- amorphous InGaZnO4 (cooled at 270 K/ps), In atom (bonded to 5 O; 3.66 Å from the defect) at an O vacancy (charge 0; the missing O was bonded to 3 In and 1 Ga; nearest metals In at 1.5 Å, In at 2.1 Å, In at 2.4 Å, Ga at 2.8 Å and In at 3.7 Å): r²SCAN (remark: not checked against measurements; a learned potential made the glass; with the core hole its sign may differ) initial-state ΔBE(In 1s) vs. the In mean in the defect-free film -0.27 eV, change in the atom's initial-state In 1s binding energy on introducing the defect -0.07 eV